{"formula": "reaction Mo(CH2CHCH2)Cp(CO)2* + H* → MoCp(CO)2* + CH3CHCH2* on Mo(321)", "xc": "harmonic transition-state theory on r²SCAN+rVV10//rev-vdW-DF2", "remark": "the same calculation in rev-vdW-DF2 missed its lab check on barriers; an adsorbate's ring lies on the surface, and has nearly left its metal; the saddle is only one stage's, and another may be higher; the barrier may be far too high, as the path may not begin at the reactant's lowest pose; DFT didn't follow the whole path", "log10(kf/s⁻¹) at 200 °C, per site at unit coverages": -3.4, "log10(kf/s⁻¹) at 300 °C, per site at unit coverages": -0.2, "log10(kf/s⁻¹) at 400 °C, per site at unit coverages": 2.0}
{"formula": "*COH → *CO + *H over Rh(100)", "xc": "harmonic transition-state theory on r²SCAN+rVV10//rev-vdW-DF2", "remark": "the same calculation in rev-vdW-DF2 missed its lab check on barriers", "base-10 logarithm of the forward reaction rate constant in s⁻¹ at 200 °C": 3.1, "base-10 logarithm of the forward reaction rate constant in s⁻¹ at 300 °C": 4.7, "base-10 logarithm of the forward reaction rate constant in s⁻¹ at 400 °C": 5.9, "log₁₀(k_−1/s⁻¹), reverse step, per site with θ = 1 for each reacting adsorbate, T = 300 °C": -2.1}
{"formula": "transfer of one hydrogen atom from CH3CH(CH3)OH* to the surface, leaving CH3C(CH3)OH*, on Ir(111) initially covered with 1.9 Cp rings/nm²", "case": "cell cross-section 1.61 nm^2", "xc": "harmonic transition-state theory on optB88-vdW//rev-vdW-DF2", "remark": "the same calculation in rev-vdW-DF2 missed its lab check on clean surfaces' barriers; the layer has a lower arrangement that the search missed; may be too fast, as any rise to the separated fragments isn't counted", "base-10 logarithm of the forward reaction rate constant in s⁻¹ at 200 °C": 5.1, "base-10 logarithm of the forward reaction rate constant in s⁻¹ at 300 °C": 6.4, "base-10 logarithm of the forward reaction rate constant in s⁻¹ at 400 °C": 7.4}
{"formula": "loss of one O atom from adsorbed RuO3 to the Ru(0001) surface, leaving RuO2* and O*, at a silicon precoverage of 15.7 atoms per nm²", "case": "cell cross-section 1.02 nm^2", "xc": "harmonic transition-state theory on r²SCAN+rVV10//rev-vdW-DF2", "remark": "the same calculation in rev-vdW-DF2 missed its lab check on clean surfaces' barriers; the surface itself rearranges; an adsorbed state may be short-lived; the barrier may be far too high, as the path may not begin at the reactant's lowest pose; the layer is metastable; only an estimate, as no saddle converged", "base-10 logarithm of the forward reaction rate constant in s⁻¹ at 200 °C": 6.6, "base-10 logarithm of the forward reaction rate constant in s⁻¹ at 300 °C": 7.8, "base-10 logarithm of the forward reaction rate constant in s⁻¹ at 400 °C": 8.6}